Calculated properties

| Formula | Space group | System | Functional | Remark | Result |
|---|---|---|---|---|---|
| MnSn2 | I4/mcm | - | PBEsol+DMFT | - | theoretical energy band gap 0.00 eV |
| iron chromium sulfide | C2/m | (001)-plane biaxial strain: -2.4%, cell clamped out of plane | OFR2 | - | density of states within about 0.2 eV of the Fermi energy 0.599 states/eV per atom |
| YPbO2Cl | I4mm | - | PBEsol | doubtful | directionally averaged hole effective mass (harmonic mean) 2.096 m0 |
| LaAgCdSb2 | P3m1 | under +4.5% shear between [11-20] and [1-100] | SevenNet-0 (machine-learned potential) | - | lowest zone-center optical phonon frequency (negative if imaginary) 44.13 1/cm |
| La5Au | P4/mmm | - | BEEF-vdW | - | density of states within about 0.4 eV of the Fermi energy 1.583 states/eV per atom |
| Li3Te | Pm-3m | - | optB86b-vdW | doubtful | mean Fermi velocity ⟨vF⟩ 7.491 10⁵ m/s |
| In3GaAs2Bi2 | Pmm2 | - | r2SCAN | metallic, and in good metals electrons carry most of the heat; the lattice part leaves out scattering by electrons, so may be too high | lowest zone-center optical phonon frequency (negative if imaginary) 30.28 1/cm; lattice thermal conductivity (κxx + κyy + κzz)/3 at 300 K 5.086 W/m·K; Tr(κL)/3 at 300 K with zero isotopic mass variance 5.091 W/m·K |
| Ti2GeSSe5 | P3m1 | - | r2SCAN+rVV10 | - | cell volume per atom 21.8 Å^3/atom |
| BaSn2Te3 | C2/c | - | r2SCAN | without LO-TO splitting | top zone-centre optical mode 151 1/cm |
| LuY2Cu | P4/mmm | - | HSE06 | - | density of states within about 0.2 eV of the Fermi energy 1.032 states/eV per atom; mean Fermi velocity ⟨vF⟩ 2.822 10⁵ m/s |
| V6CN5 | Amm2 | - | r2SCAN | - | mass per unit volume 5.785 g/cm³; mean distance to the closest neighbouring atom 1.922 angstrom; unit-cell parameter a 5.358 angstrom; length of lattice vector b 8.519 angstrom; cell length c 4.876 angstrom; d_avg (V site to first-shell neighbours) 1.999 angstrom |
| AuPbAs | P3m1 | lattice fixed to that of AuSbAs | PBEsol | - | lowest zone-center optical phonon frequency (negative if imaginary) 88.19 1/cm |